DFT results

Within r2SCAN+rVV10, the reaction Hf-O + HF → Hf-F + H-O of one molecule with one Hf-O bond in amorphous La2Hf2O7 (at one 2.03 Å bond picked for a low transition state, with the attacked Hf bonded to 6 O, and the leaving O to 1 Hf and 3 La at angles of 87°, 95° and 96° to the bond, before the molecule comes) (remark: a learned potential made the glass) is found to have a q_Bader(attacked Hf) of 2.57 e and a Bader charge of the leaving oxygen of -1.36 e.